Compound & System & Method & Remark & ¹⁷O quadrupole coupling C_Q (eQV_zz/h) [MHz] \\
\hline
amorphous phase of InGaZnO$_{4}$ (270 K/ps quench) & O atom (bonded to 2 In and 2 Zn; 3.70 Å from the defect) at interstitial H (charge +1; as a hydroxyl; nearest metals Ga at 2.5 Å, In at 2.7 Å, Zn at 3.0 Å, In at 3.2 Å and Ga at 3.6 Å) & LAK on r2SCAN geometries & such values missed their lab check; a learned potential made the glass & -1.39 \\